Calculated properties

Mg3BaSi2 in C2/m by HSE06 -> calculated E_gap 0.00 eV
Cu4Mg2Sr3 in C2/m by r2SCAN -> calculated E_gap 0.00 eV
Zn2CuNi6 in C2/m by r2SCAN -> calculated E_gap 0.00 eV
La6Ge2SiTe3 in C2/m by r2SCAN+rVV10 -> calculated E_gap 0.00 eV
RaSrBiI in R3m by r2SCAN+rVV10 -> calculated E_gap 1.23 eV
VBa2O4 in Pnma by r2SCAN+U -> calculated E_gap 0.98 eV
YPtAs in P63/mmc by HSE06 -> calculated E_gap 0.00 eV
UMnMgO6 in P42nm by HSE06 -> calculated E_gap 2.71 eV
Ag2CeS3 in Cmmm by HSE06 -> calculated E_gap 0.69 eV
GaY3S in P21/m by r2SCAN+rVV10 -> calculated E_gap 0.00 eV
CoCe2RaS5 in I4/mcm by HSE06 -> calculated E_gap 2.39 eV
Si2Se in Cmcm by GW (G₀W₀@HSE06) -> calculated E_gap 1.04 eV
CdPbK2O4 in P2/m by r2SCAN -> calculated E_gap 1.20 eV
trichloroethane in P21/c by HSE06 -> calculated E_gap 6.60 eV
palladium silicide in Pnma by HSE06 -> calculated E_gap 0.00 eV [experiment: Pd2Si (P-62m): band gap = 0 eV (a metal, no gap)]
FrNa2Cu3P2 in R-3m by HSE06 -> calculated E_gap 1.16 eV